First-principles data

Calculations on CoCu2Al8 (space group C2/m, No. 12) with HSE06 yield a calculated bandgap of 0.00 eV.
With PBEsol, we obtain for V3CrAl2C2 (space group P3m1, No. 156) a unit-cell parameter a of 2.866 Å, a lattice parameter c of 12.88 Å, a ρ of 5.124 g/cm³, an avg. NN distance rNN of 2.153 Å and a shortest interatomic distance of 1.946 Å.
Calculations on Y6N5F (space group C2/m, No. 12) with HSE06 yield a density of electronic states g(E) within roughly 0.4 eV on either side of the Fermi level of 0.182 states/eV per atom.
Calculations on a neutral native Cd interstitial in Cs2Cd2SPo2 (space group C2/m, No. 12) (28-atom host supercell) with r2SCAN yield a maximum host-atom displacement Δr_max of 0.518 Å.